Calculated properties

At the r2SCAN+rVV10 level, Sr2NbO4 in I4/mmm shows a bulk modulus of 145 GPa.